DFT results

Within PBEsol, ScTa2Zn6 in P6/mmm is found to have a C33 of 230.6 GPa, a C44 of 87.90 GPa, an isotropic Poisson ratio (VRH) of 0.236, a speed of sound (longitudinal, polycrystalline) of 5.089 km s⁻¹, a v_t (polycrystal) of 2.991 km s⁻¹ and a θ_D^el of 398.0 K.
Ta4Ru3Al in P4/mmm was studied in PBEsol, where its C33 equals 276.2 GPa, its C44 equals 70.98 GPa, its isotropic Poisson ratio (VRH) equals 0.352, its speed of sound (longitudinal, polycrystalline) equals 4.723 km s⁻¹, its v_t (polycrystal) equals 2.258 km s⁻¹ and its θ_D^el equals 300.9 K.
Within PBEsol, AlCSc2Zr in P4/mmm is found to have a C33 of 302.1 GPa, a C44 of 82.71 GPa, a Drude ħω_p (rms average over x, y and z) of 3.161 eV, an in-plane Drude plasma frequency of 2.912 eV, an unscreened plasma frequency along c of 3.607 eV and a ρ_0λ averaged over transport directions of 20.48 10⁻¹⁶ Ω m².
Within PBEsol, Ga6LaRh in P4/mmm is found to have a C33 of 146.2 GPa, a C44 of 40.62 GPa, an isotropic Poisson ratio (VRH) of 0.310, a speed of sound (longitudinal, polycrystalline) of 4.471 km s⁻¹, a v_t (polycrystal) of 2.347 km s⁻¹ and a θ_D^el of 296.2 K.
AlScSi in I4_1md was studied in PBEsol, where its C33 equals 166.2 GPa, its C44 equals 40.41 GPa, its Drude ħω_p (rms average over x, y and z) equals 2.173 eV, its in-plane Drude plasma frequency equals 2.107 eV, its unscreened plasma frequency along c equals 2.299 eV and its ρ_0λ averaged over transport directions equals 49.30 10⁻¹⁶ Ω m².
Mg2Si2Y in P4/mmm was studied in HSEsol, where its C33 equals 207.6 GPa, its C44 equals 34.65 GPa, its isotropic Poisson ratio (VRH) equals 0.236, its speed of sound (longitudinal, polycrystalline) equals 6.608 km s⁻¹, its v_t (polycrystal) equals 3.886 km s⁻¹ and its θ_D^el equals 474.7 K.
Pb9SiSn2 in P3m1 was studied in PBEsol, where its C33 equals 57.49 GPa, its C44 equals 11.13 GPa, its isotropic Poisson ratio (VRH) equals 0.345, its speed of sound (longitudinal, polycrystalline) equals 2.511 km s⁻¹, its v_t (polycrystal) equals 1.220 km s⁻¹ and its θ_D^el equals 121.2 K.
Within GAM, AuIRb2 in R-3m is found to have a C33 of 14.24 GPa, a C44 of 7.77 GPa, an isotropic Poisson ratio (VRH) of 0.287, a speed of sound (longitudinal, polycrystalline) of 2.017 km s⁻¹, a v_t (polycrystal) of 1.101 km s⁻¹ and a θ_D^el of 99.42 K.
Within PBEsol, Ag2GaLuSe4 in I-4 is found to have a C33 of 72.89 GPa, a C44 of 11.71 GPa, an isotropic Poisson ratio (VRH) of 0.414, a speed of sound (longitudinal, polycrystalline) of 3.375 km s⁻¹, a v_t (polycrystal) of 1.294 km s⁻¹ and a θ_D^el of 147.1 K.
Within PBEsol, Na2SrAsF in P4/mmm is found to have a C33 of 84.37 GPa, a C44 of 23.39 GPa, an isotropic Poisson ratio (VRH) of 0.202, a speed of sound (longitudinal, polycrystalline) of 4.731 km s⁻¹, a v_t (polycrystal) of 2.892 km s⁻¹ and a θ_D^el of 345.3 K.
Within PBEsol, NaCdP in P63/mmc is found to have a C33 of 23.38 GPa, a C44 of 15.11 GPa, an isotropic Poisson ratio (VRH) of 0.267, a speed of sound (longitudinal, polycrystalline) of 3.886 km s⁻¹, a v_t (polycrystal) of 2.190 km s⁻¹ and a θ_D^el of 257.8 K.
Within HSEsol, CaAgZnSi2 in I-4m2 is found to have a C33 of 170.7 GPa, a C44 of 62.40 GPa, an isotropic Poisson ratio (VRH) of 0.237, a speed of sound (longitudinal, polycrystalline) of 5.627 km s⁻¹, a v_t (polycrystal) of 3.303 km s⁻¹ and a θ_D^el of 415.3 K.
Within PBEsol, GaRu2Sc3 in P4/mmm is found to have a C33 of 168.3 GPa, a C44 of 60.75 GPa, a Drude ħω_p (rms average over x, y and z) of 5.403 eV, an in-plane Drude plasma frequency of 5.782 eV, an unscreened plasma frequency along c of 4.551 eV and a ρ_0λ averaged over transport directions of 10.49 10⁻¹⁶ Ω m².
As2Na2Th in P-3m1 was studied in PBEsol, where its C33 equals 56.38 GPa, its C44 equals 27.20 GPa, its isotropic Poisson ratio (VRH) equals 0.243, its speed of sound (longitudinal, polycrystalline) equals 3.856 km s⁻¹, its v_t (polycrystal) equals 2.247 km s⁻¹ and its θ_D^el equals 251.0 K.
Cl6CsNa2Y in R3 was studied in PBEsol, where its C33 equals 25.17 GPa, its C44 equals 6.47 GPa, its isotropic Poisson ratio (VRH) equals 0.320, its speed of sound (longitudinal, polycrystalline) equals 2.945 km s⁻¹, its v_t (polycrystal) equals 1.515 km s⁻¹ and its θ_D^el equals 164.1 K.
Within PBEsol, Ba2BrP in R-3m is found to have a C33 of 43.10 GPa, a C44 of 21.12 GPa, an isotropic Poisson ratio (VRH) of 0.273, a speed of sound (longitudinal, polycrystalline) of 3.529 km s⁻¹, a v_t (polycrystal) of 1.972 km s⁻¹ and a θ_D^el of 197.9 K.
Within PBEsol, CuHfLi3Zn in R3m is found to have a C33 of 86.45 GPa, a C44 of 36.59 GPa, an isotropic Poisson ratio (VRH) of 0.268, a speed of sound (longitudinal, polycrystalline) of 4.092 km s⁻¹, a v_t (polycrystal) of 2.303 km s⁻¹ and a θ_D^el of 315.2 K.
Within rVV10, Bi2N in R-3m is found to have a C33 of 78.13 GPa, a C44 of 10.04 GPa, an isotropic Poisson ratio (VRH) of 0.369, a speed of sound (longitudinal, polycrystalline) of 2.811 km s⁻¹, a v_t (polycrystal) of 1.280 km s⁻¹ and a θ_D^el of 151.5 K.
CsNaH2 in R3m was studied in PBEsol, where its C33 equals 43.38 GPa, its C44 equals 5.83 GPa, its isotropic Poisson ratio (VRH) equals 0.340, its speed of sound (longitudinal, polycrystalline) equals 2.699 km s⁻¹, its v_t (polycrystal) equals 1.330 km s⁻¹ and its θ_D^el equals 160.8 K.
Within PBEsol, CaGaSc in P4/nmm is found to have a C33 of 66.38 GPa, a C44 of 19.57 GPa, a Drude ħω_p (rms average over x, y and z) of 2.044 eV, an in-plane Drude plasma frequency of 2.138 eV, an unscreened plasma frequency along c of 1.842 eV and a ρ_0λ averaged over transport directions of 36.41 10⁻¹⁶ Ω m².
AlCu2O4Sc in P-3m1 was studied in PBEsol, where its C33 equals 477.0 GPa, its C44 equals 27.11 GPa, its isotropic Poisson ratio (VRH) equals 0.340, its speed of sound (longitudinal, polycrystalline) equals 6.979 km s⁻¹, its v_t (polycrystal) equals 3.438 km s⁻¹ and its θ_D^el equals 513.2 K.
SnSi3CGe3 in P3m1 was studied in PBEsol, where its C33 equals 211.4 GPa, its C44 equals 45.14 GPa, its isotropic Poisson ratio (VRH) equals 0.232, its calculated Vickers hardness (empirical relation) equals 8.652 GPa, its speed of sound (longitudinal, polycrystalline) equals 6.014 km s⁻¹ and its v_t (polycrystal) equals 3.553 km s⁻¹.
MgPt2Al in P4/mmm was studied in PBEsol, where its C33 equals 226.9 GPa, its C44 equals 92.17 GPa, its isotropic Poisson ratio (VRH) equals 0.309, its speed of sound (longitudinal, polycrystalline) equals 4.695 km s⁻¹, its v_t (polycrystal) equals 2.466 km s⁻¹ and its θ_D^el equals 335.6 K.
Within PBEsol, BCu4P in P4/mmm is found to have a C33 of 225.2 GPa, a C44 of 70.77 GPa, a Drude ħω_p (rms average over x, y and z) of 7.668 eV, an in-plane Drude plasma frequency of 7.805 eV, an unscreened plasma frequency along c of 7.385 eV and a ρ_0λ averaged over transport directions of 6.919 10⁻¹⁶ Ω m².